Computed values

r²SCAN+rVV10 run on triclinic C34H28O2 in P-1 finished: minimum carbon–hydrogen bond distance d_min = 1.08 angstrom, minimum carbon–oxygen bond distance d_min = 1.22 angstrom, first-neighbor distance r(C–C) = 1.38 angstrom
r²SCAN+rVV10 run on monoclinic C6H4N10S2Zn in C2/c finished: EFG tensor eigenvalue V_zz for Zn = -4.52 ×10²¹ V/m², η of the EFG at Zn = 0.95, Zn quadrupolar coupling constant C_Q (absolute value) = 13.3 MHz, highest NQR transition frequency for Zn = 3.56 MHz, EFG tensor eigenvalue V_zz for S = 20.0 ×10²¹ V/m², η of the EFG at S = 0.12
DFT (r2SCAN) run on monoclinic Zn2Pt2Zr in P21/m finished: mean net atomic charge of Zr from Bader analysis = 1.79 e, mean net atomic charge of Pt from Bader analysis = -1.18 e, mean net atomic charge of Zn from Bader analysis = 0.28 e
DFT (r2SCAN) run on rhombohedral Zn15Nd2Ge2 in R-3m finished: ε_2 at 3 eV excluding the intraband (Drude) term = 23, ε_2 at 5 eV excluding the intraband (Drude) term = 5.5
DFT (r2SCAN) run on triclinic PbWO6Se in P-1 finished: elastic stiffness C11 = 78.1 GPa, elastic stiffness C12 = 42.6 GPa, elastic stiffness C13 = 28.1 GPa, elastic stiffness C22 = 233 GPa, elastic stiffness C23 = 33.6 GPa, elastic stiffness C33 = 65.0 GPa
DFT (r2SCAN) run on Mg3RhAg2 in P-3m1 finished: plasma frequency = 5.85 eV, √⟨v_F²⟩ = 8.69 ×10⁵ m/s, resistivity–mean free path product (ρλ) = 13.0 ×10⁻¹⁶ Ω m², smallest principal plasma frequency = 5.29 eV, maximum plasma energy ħω_p = 6.11 eV, ρλ product along the best axis = 12.1 ×10⁻¹⁶ Ω m²
DFT (r2SCAN) run on rhombohedral IrFe8Nb3 in R3m finished: net spin moment = 1.50 μB/atom
DFT (r2SCAN) run on orthorhombic Zn2Rh2La3Si4 in Immm finished: EFG tensor eigenvalue V_zz for Rh = -5.55 ×10²¹ V/m², η of the EFG at Rh = 0.01, EFG tensor eigenvalue V_zz for Zn = 3.54 ×10²¹ V/m², η of the EFG at Zn = 0.01, Zn quadrupolar coupling constant C_Q (absolute value) = 10.4 MHz, highest NQR transition frequency for Zn = 3.13 MHz
DFT (r2SCAN) run on Ir4GaAl3 in P4/mmm finished: D(E_F) with spin-orbit interaction = 0.20 per eV per atom
DFT (r2SCAN) run on monoclinic Al2Pt8Nb in C2/m finished: colour parameter L* = 82, CIELAB red-green coordinate a* = -1, color parameter b* = 0.00, C* value in CIELAB color space = 1
DFT (r2SCAN) run on tetragonal GaMg3La4 in P4/mmm finished: colour parameter L* = 81, CIELAB red-green coordinate a* = 0.00, color parameter b* = 1, C* value in CIELAB color space = 1
DFT (r2SCAN) run on orthorhombic Na2ErWO8P in Ibca finished: electron effective mass for density of states calculations = 5.0 mₑ, 300 K effective density of conduction-band states N_C = 2.8e+20 cm⁻³, ΔE to next CB = 0.00 eV, valence-band hole effective mass = 11 mₑ, valence-band density-of-states effective mass = 14 mₑ, effective density of states in the valence band at 300 K = 1.3e+21 cm⁻³
DFT (r2SCAN) run on orthorhombic NiScB3 in Cmcm finished: average Bader volume of Sc = 8.7 Å3, average Bader volume of Ni = 10.6 Å3, average Bader volume of B = 8.8 Å3
DFT (r2SCAN) run on hexagonal Al3HfSc5 in P63/mcm finished: D(E_F) with spin-orbit interaction = 0.89 per eV per atom, spin-orbit-corrected cohesive energy E_coh = 4.45 eV per atom
DFT (r2SCAN) run on Zr2Fe2Ga in P4/mbm finished: ε_2 at 0.5 eV excluding the intraband (Drude) term = 72, ε_2 at 0.75 eV excluding the intraband (Drude) term = 54, ε_2 at 1 eV excluding the intraband (Drude) term = 41, ε_2 at 1.25 eV excluding the intraband (Drude) term = 32, ε_2 at 1.5 eV excluding the intraband (Drude) term = 27, ε_2 at 2 eV excluding the intraband (Drude) term = 23
DFT (r2SCAN) run on Rb3AgCd2F9 in P-3m1 finished: site-resolved magnetic moment (Ag) = 0.54 Bohr magnetons